DFT results

Formula, Space group, System, Method, Remark, Result
TiB2, "P-3m1, No. 164", "Mn_{Ti}, 1 in 18", LDA, -, average DOS within approximately ±0.4 eV of the Fermi level 0.177 states/eV per atom; spin polarization around the Fermi energy 19.41 %; total spin moment per cell 2.929 μB; highest spin moment of any atom 2.709 μB
TiMnTe8, P422, -, HSE06, doubtful: it relaxed to a cell whose proportions differ from the given one's by over 8%, average DOS within approximately ±0.4 eV of the Fermi level 0.313 states/eV per atom; spin polarization around the Fermi energy 17.34 %; highest spin moment of any atom 4.549 μB
Ni2PtAuBi6, Pm, -, LDA, -, average DOS within approximately ±0.4 eV of the Fermi level 0.474 states/eV per atom
Ba2GaBi5, "I4mm, No. 107", "Sn_{Bi} (12-fold site), 1 in 20", LDA, doubtful, average DOS within approximately ±0.4 eV of the Fermi level 0.460 states/eV per atom
AgIn6Au5Sn3, P1, -, r²SCAN, -, average DOS within approximately ±0.4 eV of the Fermi level 0.323 states/eV per atom
CuGePSe, "R3m, No. 160", "Sb_{Se}, 1 in 13", HSE06, -, average DOS within approximately ±0.4 eV of the Fermi level 0.148 states/eV per atom
V7Ni, "Im-3m, No. 229", "Cu_{Ni}, 1 in 4", rev-vdW-DF2, -, average DOS within approximately ±0.4 eV of the Fermi level 1.394 states/eV per atom
V5Mo3, "P4/mmm, No. 123", "Hf_{Mo} (site 2 of 2), 1 in 12", HSEsol, -, average DOS within approximately ±0.4 eV of the Fermi level 0.898 states/eV per atom